Computed values

Crystal; Symmetry; System; Method; Remark; Result
intermetallic RhPt5In2; Pbam, orthorhombic; rhodium-site gold, 1 of 4 replaced; PBEsol; -; density of states within about 0.4 eV of the Fermi energy 0.733 states/eV per atom
Au4SnGeSb2; Imma, orthorhombic; -; HSE06; -; density of states within about 0.4 eV of the Fermi energy 0.381 states/eV per atom
tin mercury selenide SnHg3Se4; Pmn2_1, orthorhombic; (110) face, film thickness 11.4 Å; HSE06; -; calculated smallest direct gap 1.487 eV
Rb2Si2Se5; C2/c, monoclinic; neutral selenium vacancy (site 6 of 6), 36 atoms/cell; HSE06; -; "calculated widest band gap in the vicinity of the Fermi level 3.392 eV; calculated energy gap between occupied and unoccupied states 3.392 eV"
In2Ga3P4As; Cm, monoclinic; neutral indium vacancy (next to 4 P), supercell size: 30 atoms, reference: pure elements; MS1; doubtful: it includes the strain energy of another functional's geometry; formation enthalpy 4.10 eV
Ti3Pd3Ge2Si; P-62m, hexagonal; (10-10) face, film thickness 22.6 Å; HSE06; -; calculated band-gap energy 0.00 eV
potassium platinum gold oxide K5PtAuO2; P4/mmm, tetragonal; neutral hydrogen in an interstitial position, 36 atoms/cell; BLYP; doubtful; "net magnetic moment of the simulation cell (spin only) 0.001 μB; maximum atom-resolved spin moment 0.000 μB"
scandium titanium germanide ScTiGe4; Amm2, orthorhombic; -; MACE-MPA-0 (machine-learned potential); -; ΔE_f -0.49 eV per atom
copper zinc germanide Cu14ZnGe; Amm2, orthorhombic; neutral copper vacancy (site 4 of 7), 48 atoms/cell; LDA; -; density of states within about 0.4 eV of the Fermi energy 0.300 states/eV per atom
barium strontium bismuth sulfide BaSr3Bi2S; I4mm, tetragonal; -; PET-OMat-S (machine-learned potential); doubtful: the cell and its end members may not have kept one structure; excess enthalpy over a mechanical mixture of I4/mmm Sr4Bi2S and I4/mmm Ba4Bi2S -39.32 meV per atom
indium gallium zinc oxide; R3m, rhombohedral; indium-site sodium, 1 of 7 replaced; r2SCAN; -; substitution energy 4.39 eV
stannite-type CuMn2InSe4; I-42m; neutral Cu-on-Mn antisite, 32-atom cell; N12; -; "net magnetic moment of the simulation cell (spin only) 4 μB; maximum atom-resolved spin moment 4.021 μB"
AlSiO3; P-31m; -; r2SCAN; -; bulk modulus 170 GPa
calcium iron iridium phosphide CaFeIrP2; I-4m2, tetragonal; -; PET-OMat-S (machine-learned potential); -; ΔE_f -0.81 eV per atom
molybdenum hemicarbide; Pbcn, orthorhombic; carbon-site silicon, doped with 25% silicon; BEEF-vdW; -; density of states within about 0.4 eV of the Fermi energy 0.653 states/eV per atom
intermetallic LuAu4; I4/m, tetragonal; (110) face, film thickness 14.1 Å; BLYP; -; work function 4.16 eV
lithium manganese bromide Li2MnBr4; Cmmm, orthorhombic; lithium-site cadmium, 1 of 8 replaced; PBEsol; -; maximum atom-resolved spin moment 4.408 μB
intermetallic Ru2CuAl3; P4/nmm, tetragonal; -; PBEsol; -; lowest zone-centre optic mode frequency (negative when imaginary) 85.97 cm⁻¹
niobium molybdenum sulfide NbMo3S8; Cm, monoclinic; sheet, 1L; r2SCAN; -; density of states within about 0.2 eV of the Fermi energy 0.270 states/eV per atom
WMo3S3Te5; Pm, monoclinic; -; rVV10; -; "calculated widest band gap in the vicinity of the Fermi level 0.621 eV; calculated energy gap between occupied and unoccupied states 0.621 eV"
V7Sn; I4/mmm; -; r2SCAN; -; density of states within about 0.2 eV of the Fermi energy 1.168 states/eV per atom
KNa2SbCl6; R3, rhombohedral; neutral chlorine self-interstitial, 30 atoms/cell; r2SCAN; doubtful: the moment doesn't fit the electron count, so bands are partly filled on this k-mesh; "net magnetic moment of the simulation cell (spin only) 0.501 μB; maximum atom-resolved spin moment 0.102 μB"
Zr2N2AtI; C2/c, monoclinic; -; PET-MAD-S 1.6+D3(BJ) (machine-learned potential); -; "Hill-averaged shear modulus G_H 25.38 GPa; E_Hill 62.23 GPa; maximum zone-centre phonon frequency ω_max of the modelled cell 717.6 cm⁻¹; excess enthalpy over a mechanical mixture of Pmmn ZrNAt and Pmmn ZrNI 8.220 meV per atom; Poisson's ratio (Hill) 0.226"
cerium nickel aluminum silicide Ce2Ni2Al3Si5; Cm, monoclinic; -; PET-OMat-S (machine-learned potential); -; "Hill-averaged shear modulus G_H 50.73 GPa; E_Hill 129.8 GPa; maximum zone-centre phonon frequency ω_max of the modelled cell 403.0 cm⁻¹; excess enthalpy over a mechanical mixture of Cmcm CeNiAl4 and Cmcm CeNiSi4 -41.72 meV per atom; Poisson's ratio (Hill) 0.279; aggregate compressional wave velocity V_P 5.643 km s⁻¹"